## low-density a-InGaZnO₄ (4.75 g/cm³) with interstitial H, S3 (168-atom structural model)
HSE06 + transition-state theory with r²SCAN prefactors results
remark: a learned potential made the glass; the activation energy is too high, to judge by measurements
log D (base 10, D in cm²/s) at 100 °C with EF pinned at the CBM and trapping in the -1 charge state: -23.4
log D (base 10, D in cm²/s) at 200 °C with EF pinned at the CBM and trapping in the -1 charge state: -18.8
log D (base 10, D in cm²/s) at 300 °C with EF pinned at the CBM and trapping in the -1 charge state: -15.8
log D (base 10, D in cm²/s) at 400 °C with EF pinned at the CBM and trapping in the -1 charge state: -13.6

## H at an interstitial site in amorphous In-Ga-Zn oxide (In:Ga:Zn = 3:1:2 at. ratio), S5 (168-atom structural model)
r²SCAN + transition-state theory results
remark: a learned potential made the glass; the activation energy is too high, to judge by measurements
log₁₀ Dq (cm² s⁻¹), q = +1, at 100 °C: -16.6
log₁₀ Dq (cm² s⁻¹), q = +1, at 200 °C: -13.4
log₁₀ Dq (cm² s⁻¹), q = +1, at 300 °C: -11.3
log₁₀ Dq (cm² s⁻¹), q = +1, at 400 °C: -9.9

## H interstitial in an amorphous In-Zn mixed oxide (In:Zn = 1:1 by moles of metal), S5 (162-atom structural model)
HSE06 (relaxed in HSE06) + transition-state theory with r²SCAN prefactors results
remark: a learned potential made the glass; the activation energy is too high, to judge by measurements
log₁₀ Dq (cm² s⁻¹), q = +1, at 100 °C: -18.9
log₁₀ Dq (cm² s⁻¹), q = +1, at 200 °C: -15.0
log₁₀ Dq (cm² s⁻¹), q = +1, at 300 °C: -12.5
log₁₀ Dq (cm² s⁻¹), q = +1, at 400 °C: -10.8

## O-site vacancy in 1:1 In:Ga amorphous oxide (cation atomic ratio), S3 (180-atom structural model)
HSE06 + transition-state theory with r²SCAN prefactors results
remark: a learned potential made the glass; not checked against measurements; the highest saddle's energy is only estimated; corrected for the glass's own relaxation
log₁₀ Dq (cm² s⁻¹), q = +2, at 100 °C: -24.5
log₁₀ Dq (cm² s⁻¹), q = +2, at 200 °C: -19.7
log₁₀ Dq (cm² s⁻¹), q = +2, at 300 °C: -16.6
log₁₀ Dq (cm² s⁻¹), q = +2, at 400 °C: -14.4

## an O vacancy in amorphous Ga-Zn oxide (Ga:Zn = 1:2), 156-atom sample no. 7
DD-PBE0 + transition-state theory with r²SCAN prefactors results
remark: a learned potential made the glass; not checked against measurements; the highest saddle's energy is only estimated; corrected for the glass's own relaxation
log₁₀ Dq (cm² s⁻¹), q = +2, at 100 °C: -21.2
log₁₀ Dq (cm² s⁻¹), q = +2, at 200 °C: -16.7
log₁₀ Dq (cm² s⁻¹), q = +2, at 300 °C: -13.9
log₁₀ Dq (cm² s⁻¹), q = +2, at 400 °C: -11.9

## an O vacancy in amorphous Ga-Zn oxide (Ga:Zn = 2:1), 168-atom sample no. 3
DD-PBE0 + transition-state theory with r²SCAN prefactors results
remark: a learned potential made the glass; not checked against measurements
log₁₀ Dq (cm² s⁻¹), q = +2, at 100 °C: -25.9
log₁₀ Dq (cm² s⁻¹), q = +2, at 200 °C: -20.5
log₁₀ Dq (cm² s⁻¹), q = +2, at 300 °C: -17.0
log₁₀ Dq (cm² s⁻¹), q = +2, at 400 °C: -14.5

## H interstitial in an amorphous In-Ga mixed oxide (In:Ga = 3:1 by moles of metal), mean across samples
HSE06 (relaxed in HSE06) + transition-state theory with r²SCAN prefactors results
remark: a learned potential made the glass; the activation energy is too high, to judge by measurements
log D (base 10, D in cm²/s) at 100 °C with EF pinned at the CBM and trapping in the -1 charge state: -18.0
log D (base 10, D in cm²/s) at 200 °C with EF pinned at the CBM and trapping in the -1 charge state: -14.5
log D (base 10, D in cm²/s) at 300 °C with EF pinned at the CBM and trapping in the -1 charge state: -12.3
log D (base 10, D in cm²/s) at 400 °C with EF pinned at the CBM and trapping in the -1 charge state: -10.7

## an O vacancy in amorphous In-Ga oxide (In:Ga = 1:2), 180-atom sample no. 8
HISS + transition-state theory with r²SCAN prefactors results
remark: a learned potential made the glass; not checked against measurements; corrected for the glass's own relaxation; a lower path may be missing
log D (base 10, D in cm²/s) at 100 °C with EF pinned at the CBM and trapping in the 0 charge state: -34.2
log D (base 10, D in cm²/s) at 200 °C with EF pinned at the CBM and trapping in the 0 charge state: -27.1
log D (base 10, D in cm²/s) at 300 °C with EF pinned at the CBM and trapping in the 0 charge state: -22.5
log D (base 10, D in cm²/s) at 400 °C with EF pinned at the CBM and trapping in the 0 charge state: -19.2

## V_O defect in amorphous In-Ga-Zn oxide, In/Ga/Zn = 3/1/1, S7 (168-atom structural model)
r²SCAN + transition-state theory results
remark: a learned potential made the glass; not checked against measurements; corrected for the glass's own relaxation
log₁₀ Dq (cm² s⁻¹), q = +2, at 100 °C: -12.7
log₁₀ Dq (cm² s⁻¹), q = +2, at 200 °C: -10.4
log₁₀ Dq (cm² s⁻¹), q = +2, at 300 °C: -8.9
log₁₀ Dq (cm² s⁻¹), q = +2, at 400 °C: -7.9

## H interstitial in an amorphous Ga-Zn mixed oxide (Ga:Zn = 1:5 by moles of metal), mean across samples
HISS + transition-state theory with r²SCAN prefactors results
remark: a learned potential made the glass; the activation energy is too high, to judge by measurements
log D (base 10, D in cm²/s) at 100 °C with EF pinned at the CBM and trapping in the -1 charge state: -19.5
log D (base 10, D in cm²/s) at 200 °C with EF pinned at the CBM and trapping in the -1 charge state: -15.6
log D (base 10, D in cm²/s) at 300 °C with EF pinned at the CBM and trapping in the -1 charge state: -13.1
log D (base 10, D in cm²/s) at 400 °C with EF pinned at the CBM and trapping in the -1 charge state: -11.3

## H interstitial in an amorphous In-Ga mixed oxide (In:Ga = 1:5 by moles of metal), S8 (180-atom structural model)
r²SCAN + transition-state theory results
remark: a learned potential made the glass; the activation energy is too high, to judge by measurements
log D (base 10, D in cm²/s) at 100 °C with EF pinned at the CBM and trapping in the -1 charge state: -18.6
log D (base 10, D in cm²/s) at 200 °C with EF pinned at the CBM and trapping in the -1 charge state: -14.9
log D (base 10, D in cm²/s) at 300 °C with EF pinned at the CBM and trapping in the -1 charge state: -12.4
log D (base 10, D in cm²/s) at 400 °C with EF pinned at the CBM and trapping in the -1 charge state: -10.8

## interstitial H in amorphous In-Ga-Zn oxide (In:Ga:Zn = 5:1:3), 168-atom sample no. 1
HISS + transition-state theory with r²SCAN prefactors results
remark: a learned potential made the glass; the activation energy is too high, to judge by measurements
log₁₀ Dq (cm² s⁻¹), q = +1, at 100 °C: -19.1
log₁₀ Dq (cm² s⁻¹), q = +1, at 200 °C: -15.3
log₁₀ Dq (cm² s⁻¹), q = +1, at 300 °C: -12.8
log₁₀ Dq (cm² s⁻¹), q = +1, at 400 °C: -11.2